First-principles data

alpha-quartz SiO2 (#154), C interstitial (C_i), charge -2, atom: C with 1 O at 1.45 Å and 2 Si at 1.75 Å, part of the defect / DFT (r2SCAN) / ground-state Bader charge of C: -1.47 e
O-precovered Ru(0001) (0.25 ML, hcp sites, 2×2), C atom (bonded to H, 2 C and Ru; C-C 1.41 Å, C-Ru 2.25 Å; one of 6 alike) of intact adsorbed (benzene)(1,3-cyclohexadiene)ruthenium, coverage 0.99 × 10¹⁴ cm⁻² / r2SCAN on r2SCAN+rVV10 geometries / ground-state Bader charge of C: -0.09 e / Bader atomic charge q(C) in the core-hole final state, hole charge counted: -1.25 e / adsorbate's uptake of Bader electrons in response to core ionisation (overstates the charge transfer): 0.60 / difference between the highest and lowest initial-state C 1s shifts of like atoms: 0.19 eV
clean Mo(110), C atom (bonded to 3 H and C; one of 2 alike) of intact adsorbed 3-hexyne, coverage 0.89 × 10¹⁴ cm⁻² / r2SCAN on r2SCAN+rVV10 geometries / ground-state Bader charge of C: -0.01 e / Bader atomic charge q(C) in the core-hole final state, hole charge counted: -1.08 e / adsorbate's uptake of Bader electrons in response to core ionisation (overstates the charge transfer): 0.51
monoclinic ZrO2(-111) hydroxylated to 4.5 bridged OH groups/nm², C atom (in C2F3O2; bonded to 2 O and C) of the adsorbed product of the step OH* + CF3COOH → O2CCF3* + H2O, coverage 0.75 × 10¹⁴ cm⁻² / r2SCAN on r2SCAN+rVV10 geometries (remark: the product may have lower forms) / ground-state Bader charge of C: 1.78 e
bare Si(100) p(2×2) surface with tilted dimers, C atom (bonded to O, and to Si of the surface) of intact adsorbed CO, coverage 0.85 × 10¹⁴ cm⁻² / r2SCAN on r2SCAN+rVV10 geometries / ground-state Bader charge of C: 0.67 e
amorphous HfO2 surface with OH at an areal density of 6.7 nm⁻², C atom (bonded to 3 H and Si; one of 3 alike) of intact adsorbed trimethyl(pyrrolidino)silane, coverage 0.84 × 10¹⁴ cm⁻² / r2SCAN on r2SCAN+rVV10 geometries (remark: one small patch, and a learned potential made the glass) / ground-state Bader charge of C: -0.74 e / Bader atomic charge q(C) in the core-hole final state, hole charge counted: -1.39 e / adsorbate's uptake of Bader electrons in response to core ionisation (overstates the charge transfer): 0.08 / difference between the highest and lowest initial-state C 1s shifts of like atoms: 0.36 eV
bare α-Al2O3(0001), C atom (in C4H12NSi; bonded to 3 H and Si; C-Si 1.84 Å) of the adsorbed product of the step SiMe2(NMe2)2 → SiMe2(NMe2)* + NMe2*, coverage 0.73 per nm² / r2SCAN on r2SCAN+rVV10 geometries (remark: the product may have lower forms) / ground-state Bader charge of C: -0.85 e / Bader atomic charge q(C) in the core-hole final state, hole charge counted: -1.48 e / adsorbate's uptake of Bader electrons in response to core ionisation (overstates the charge transfer): 0.11